r2SCAN+rVV10 gives monoclinic K2Au2USe4 in C2/m, no. 12 a nearest-neighbour bond length d(Au–Se) of 2.58 Å, a nearest-neighbour bond length d(U–Se) of 2.85 Å and a nearest-neighbour bond length d(K–Se) of 3.28 Å.
r2SCAN+rVV10 predicts that monoclinic AlPSe3 in C2/m, no. 12 has a nearest-neighbour bond length d(P–Se) of 2.31 Å and a nearest-neighbour bond length d(Al–Se) of 2.43 Å.